crystal, symmetry, system, functional, electron affinity [eV]
Ga4GeSb2Te, "I-42m, no. 121", "(100) surface, slab thickness = 12.1 Å", HISS, 3.7
Mg2O3Sr, "Immm, no. 71", "(100) surface, slab thickness = 10.0 Å", SCAN+rVV10, 1.9
F6Tl2Zr, "P-3m1, no. 164", "(10-10) surface, slab thickness = 5.3 Å", DFT-PBEsol, 2.0
CdNa2O4Ti, "I-4, no. 82", "(100) surface, slab thickness = 5.1 Å", r2SCAN+D3(BJ)-ATM, 2.5